Calculated properties

crystal, space group, case, functional, remark, result
C7H10O5, P1, -, evGW@r2SCAN, -, calculated minimum direct energy gap 9.203 eV
As2SSe2, C2/m, external pressure of 2 GPa, r2SCAN+D4, doubtful, E_onset (α = 10 μm⁻¹) 1.225 eV; imaginary refractive index (589 nm) 2.001